First-principles data

Calculations on trigonal ordered Hg₀.₂₅Zn₀.₇₅S in #156 (+2% biaxial strain in (0001), no Poisson relaxation) with HSE06 yield a calculated smallest direct gap of 1.839 eV and a hole mass (harmonic mean over directions) of 0.509 m_e.
With MS-B86bl, we obtain for monoclinic SnPb₇Se₄Te₄ in #6 a calculated smallest direct gap of 0.404 eV.